DFT results

At the r²SCAN level, a (211)-oriented Os3Sn7 surface [Im-3m] shows a work function of 4.30 eV.
At the r²SCAN+rVV10 level, the (001) surface of LaY2Te4 [Cmcm] shows a work function of 3.78 eV.
At the r²SCAN level, the (310) surface of Dy5P4S [I4/m] shows a work function of 3.37 eV.
According to r²SCAN, the (110) surface of Heusler Pd2MnAl [Fm-3m] has a work function of 4.56 eV.
At the r²SCAN+rVV10 level, a (100)-oriented PbSm2Te surface [I41/amd] shows a work function of 3.78 eV.
According to r²SCAN+rVV10, the (105) surface of Ta3W2 [I4/mmm] has a work function of 4.97 eV.
At the r²SCAN level, the (11-26) surface of YAl3Ge3 [R-3] shows a work function of 3.53 eV.
At the r²SCAN level, a (114)-oriented Ga2Mn5Si surface [I4/mmm] shows a work function of 4.45 eV.
According to r²SCAN, a (130)-oriented AsS4Sc4 surface [I4/m] has a work function of 3.70 eV.
At the r²SCAN+rVV10 level, a (310)-oriented Na2PPd surface [Cmcm] shows a work function of 3.47 eV.
According to GGA-PBEsol, a (001)-oriented OScTi surface [P4/nmm] has a work function of 1.61 eV.
At the r²SCAN level, a (001)-oriented Ga8Rh3Y3 surface [Immm] shows a work function of 3.99 eV.
At the r²SCAN+rVV10 level, a (10-10)-oriented SiSn3Zr5 surface [P63/mcm] shows a work function of 4.39 eV.
At the r²SCAN+rVV10 level, a (20-1)-oriented Cd5Na7 surface [C2/m] shows a work function of 2.61 eV.
According to r²SCAN, a (110)-oriented In2NSc6 surface [Fm-3m] has a work function of 3.39 eV.
At the r²SCAN level, the (111) surface of Cr2B [I4/mcm] (no spin) shows a work function of 4.40 eV. Experimentally, Cr2B (phase not stated) has a work function of 2.46 eV (thermionic emission).
According to r²SCAN, a (110)-oriented Li3Mg4Y surface [Im-3m] has a work function of 3.12 eV.
At the r²SCAN level, a (101)-oriented B3TiW surface [Cmcm] shows a work function of 4.47 eV.
According to r²SCAN, a (111)-oriented Mg2SnZr surface [P4/mmm] has a work function of 4.09 eV.
At the GGA-PBEsol level, a (210)-oriented MoTe4Ti4 surface [I4/m] shows a work function of 3.63 eV.
At the r²SCAN level, a (010)-oriented CuNiSc surface [Cmcm] (spin-paired calculation) shows a work function of 2.66 eV.
At the r²SCAN level, the (100) surface of Pd4SnSb3 [Imm2] shows a work function of 4.70 eV.
At the r²SCAN level, a (001)-oriented CoGeLa surface [P4/nmm] shows a work function of 2.00 eV.
At the r²SCAN level, the (10-14) surface of Ta2Cr2C3 [R-3m] shows a work function of 3.76 eV.